DFT results

formula	system	functional	remark	result
gaseous YF	name: yttrium monofluoride	ωB97M-V//ωB97X-D3(BJ)	-	IE_ad 6.66 eV
gaseous AsH2	name: arsenic dihydride	B2GP-PLYP-D3(BJ)//ωB97X-D3(BJ)	-	IE_ad 9.35 eV
gaseous GaMe2(nBu)	name: butyldimethylgallium	r2SCAN-D4//ωB97X-D3(BJ)	not checked against measurements	IE_ad 7.70 eV
gaseous Ti(iPr)Cl2	name: dichloro(isopropyl)titanium	ωB97M-V//ωB97X-D3(BJ)	not checked against measurements	IE_ad 7.54 eV
gaseous Zr(CF3)(OMe)2	name: dimethoxo(trifluoromethyl)zirconium	ωB97M-V//ωB97X-D3(BJ)	not checked against measurements	adiabatic IP (cation undergoes rearrangement) 5.13 eV
gaseous RhO(OH)2	name: dihydroxooxorhodium	PBE0-D3(BJ)//ωB97X-D3(BJ)	not checked against measurements; a ground state's spin is unsure	IE_ad 9.96 eV; adiabatic electron affinity EA_ad 1.94 eV; vertical detachment energy (VDE) of the anion 2.17 eV
gaseous ZrCl3I	name: trichloroiodozirconium	PBE0-D3(BJ)//ωB97X-D3(BJ)	not checked against measurements	IE_ad 9.78 eV; adiabatic electron affinity EA_ad 1.73 eV
gaseous Mo(allyl)(CO)	name: (allyl)(carbonyl)molybdenum	CCSD(T)//ωB97X-D3(BJ)	not checked against measurements; a large triples correction; a ground state's spin is unsure	IE_ad 6.56 eV